Computed values

Within PET-MAD-S 1.6 (machine-learned potential), rock-salt InN in Fm-3m is found to have a Voigt–Reuss–Hill shear modulus of 105.9 GPa, a Hill-averaged Young's modulus of 267.3 GPa, a second-order elastic constant C11 of 286.6 GPa, a second-order elastic constant C12 of 137.9 GPa, a second-order elastic constant C44 of 134.2 GPa and a Hill-averaged Poisson ratio of 0.262.
trigonal Co₇Ir₃ in P3m1 was studied in DFT (LDA) (remark: doubtful: the run may have ended in a false, metastable or unconverged electronic or spin state), where its mean density of states in a window of roughly ±0.4 eV centred on EF equals 1.226 states/eV per atom, its spin polarisation in the vicinity of the Fermi level equals -19.09 % and its highest spin moment of any atom equals 1.697 μ_B.
Within DFT-r2SCAN, Ag_Zn (site 3 of 3) in monoclinic Zn₃Mg₂Te₅ in Cm (1 out of 9) (remark: doubtful) is found to have a M_tot per cell of 0.333 μ_B and a highest spin moment of any atom of 0.034 μ_B.
a trigonal SnSi₂CGe₂(11-20) slab in P3m1 (film 7.5 angstroms in thickness) was studied in DFT (LDA), where its mean distance to the closest neighbouring atom equals 2.150 Å, its film thickness (nucleus to nucleus) equals 6.801 Å and its minimum distance between any two atoms equals 1.765 Å.
a C54 titanium digermanide(001) slab in Fddd (film 6.6 angstroms in thickness) was studied in DFT-PBEsol, where its work function equals 4.1 eV.
orthorhombic ZrGeSi₄O₁₂ in C222 was studied in DFT-r2SCAN, where its calculated Eg equals 5.3 eV.
a rhombohedral AlGaAs₂(11-20) slab in R3m (film 4.0 angstroms in thickness) was studied in DFT-r2SCAN, where its conduction band minimum below the vacuum level equals 3.6 eV.
Within DFT (LDA), a nanosheet of monoclinic SnVSe₄ in P2/m (1 ML) (remark: doubtful: it includes the strain energy of another functional's geometry) is found to have a formation energy from the elements of -0.4 eV atom⁻¹.
monoclinic Ta₂ScYO₈ in P2 was studied in HSEsol (remark: doubtful: it includes the strain energy of another functional's geometry), where its YTaO₄–ScTaO₄ mixing energy (P2/c endmembers as reference) equals 21.63 meV per atom.
Sn_In (site 2 of 2) in trigonal InB₂N₃ in P3m1 (1 out of 8) was studied in DFT-PBEsol, where its a-axis lattice constant equals 2.841 Å, its c-axis length equals 14.87 Å, its doped-site bond distance d_avg, averaged over the 4 nearest neighbours equals 2.058 Å and its relative variation of the volume per atom equals 0.115 %.
Within DFT-PBE, Ga_Hf in cubic GeHfO₄ in F-43m (1 out of 4) is found to have a M_tot per cell of 1 μ_B and a highest spin moment of any atom of 0.244 μ_B.
monoclinic Zn₅Mg₃S₈ in Pm was studied in DFT (LDA), where its formation energy from the elements equals -1.1 eV atom⁻¹.